Sc3Se2S2 (C2/m), +1% biaxial strain in the (001) plane; PBEsol; electronic density of states near the Fermi level (within about 0.2 eV): 0.286 states/eV per atom; strain-induced change in total energy: 1.984 meV atom⁻¹; mean biaxial stress (tension positive): 1.515 GPa
tetragonal Ag1 Nb1 Ta1 (P4/nmm); HSE12; electronic density of states near the Fermi level (within about 0.2 eV): 0.414 states/eV per atom
SrZn2GaGe (I4mm); HISS; electronic density of states near the Fermi level (within about 0.2 eV): 0.186 states/eV per atom
tetragonal Hf1 Ni1 Pd1 (I4mm); r2SCAN; electronic density of states near the Fermi level (within about 0.2 eV): 0.669 states/eV per atom; Fermi velocity averaged over the Fermi surface: 3.829 10⁵ m/s; isotropically averaged Drude plasma energy: 4.732 eV; in-plane Drude plasma frequency: 5.264 eV; unscreened plasma frequency along c: 3.428 eV; product of resistivity and electron mean free path, averaged over directions: 10.49 10⁻¹⁶ Ω m²
hexagonal P2 Ru1 Sc6 (P6̄2m); optB88-vdW; electronic density of states near the Fermi level (within about 0.2 eV): 1.185 states/eV per atom
Si5C (I-4m2), +2.25% biaxial strain in the (001) plane; OFR2; electronic density of states near the Fermi level (within about 0.2 eV): 0.035 states/eV per atom; strain-induced change in total energy: 10.04 meV atom⁻¹; mean biaxial stress (tension positive): 4.408 GPa
PtZnAg2 (P-6m2), on the lattice of PtAuAg2; r²SCAN+SOC; electronic density of states near the Fermi level (within about 0.2 eV): 0.369 states/eV per atom
orthorhombic Nb (Fddd), biaxially strained by +1.5% in the (010) plane, cell otherwise fixed; r2SCAN; electronic density of states near the Fermi level (within about 0.2 eV): 1.113 states/eV per atom; Fermi velocity averaged over the Fermi surface: 5.488 10⁵ m/s; strain-induced change in total energy: 9.191 meV atom⁻¹; mean biaxial stress (tension positive): 5.168 GPa
tetragonal Si2 Ta2 Ti1 (P4/mbm); r²SCAN+rVV10; electronic density of states near the Fermi level (within about 0.2 eV): 0.248 states/eV per atom
hexagonal Al3 Mo1 (P6₃/mmc), at the lattice parameters of TiAl₃; PBEsol; electronic density of states near the Fermi level (within about 0.2 eV): 0.786 states/eV per atom
tetragonal Co1 Fe8 (I4/mmm); HISS; electronic density of states near the Fermi level (within about 0.2 eV): 0.446 states/eV per atom
hexagonal S1 Zr2 (P6₃/mmc); r²SCAN+SOC; electronic density of states near the Fermi level (within about 0.2 eV): 0.390 states/eV per atom
tetragonal Bi2 Br1 O4 Tm1 (P4/mmm); v2-sregTM; electronic density of states near the Fermi level (within about 0.2 eV): 0.642 states/eV per atom; spin polarization near the Fermi level: -100 %; largest atomic spin magnetic moment: 1.913 Bohr magnetons
NbTi2RuN4 (P3m1); AM05; electronic density of states near the Fermi level (within about 0.2 eV): 0.668 states/eV per atom
rhombohedral Cu5 Ge1 (R32), biaxially strained by +2.4% in the (0001) plane, cell otherwise fixed; r2SCAN; electronic density of states near the Fermi level (within about 0.2 eV): 0.295 states/eV per atom; strain-induced change in total energy: 13.92 meV atom⁻¹; mean biaxial stress (tension positive): 7.164 GPa
tetragonal Ga1 Ge1 Ru4 Zn2 (P4/mmm); vdW-DF3-opt1; electronic density of states near the Fermi level (within about 0.2 eV): 1.087 states/eV per atom
monoclinic Al2 Co1 Ni3 (P2/m); HSE06; electronic density of states near the Fermi level (within about 0.2 eV): 0.269 states/eV per atom; spin polarization near the Fermi level: -1.39 %; largest atomic spin magnetic moment: 2.223 Bohr magnetons
tetragonal Hf3 In1 Zn2 (P4/mmm); LDA; electronic density of states near the Fermi level (within about 0.2 eV): 0.770 states/eV per atom
monoclinic Cr1 Ta5 (C2/m), +1% strain applied along the [001] axis; r²SCAN+rVV10; electronic density of states near the Fermi level (within about 0.2 eV): 1.130 states/eV per atom; strain-induced change in total energy: 0.936 meV atom⁻¹; σ_uniaxial (tensile > 0): 1.780 GPa
TaPd5 (Cmmm), +2.4% biaxial strain in the (010) plane, other dimensions held; r²SCAN+D3(BJ)+SOC; electronic density of states near the Fermi level (within about 0.2 eV): 0.497 states/eV per atom; strain-induced change in total energy: 23.10 meV atom⁻¹; mean biaxial stress (tension positive): 9.706 GPa
NbZrN (P4/nmm); r2SCAN; electronic density of states near the Fermi level (within about 0.2 eV): 0.558 states/eV per atom; isotropically averaged Drude plasma energy: 4.949 eV; in-plane Drude plasma frequency: 5.861 eV; product of resistivity and electron mean free path, averaged over directions: 11.69 10⁻¹⁶ Ω m²; ρλ figure of merit for basal-plane transport: 8.630 10⁻¹⁶ Ω m²
LaAgMgIn4 (P4/mmm); r2SCAN; electronic density of states near the Fermi level (within about 0.2 eV): 0.423 states/eV per atom
orthorhombic Ge2 Mo1 Si2 Ta1 (Amm2); HSE06; electronic density of states near the Fermi level (within about 0.2 eV): 0.227 states/eV per atom
cubic Al1 Cu1 Rh1 Sc1 (F4̄3m); HSE06; electronic density of states near the Fermi level (within about 0.2 eV): 0.440 states/eV per atom; Fermi velocity averaged over the Fermi surface: 6.730 10⁵ m/s; Hill-averaged shear modulus G_H: 48.93 GPa; Hill Young's modulus E_H: 131.2 GPa; c11: 182.2 GPa; c12: 115.2 GPa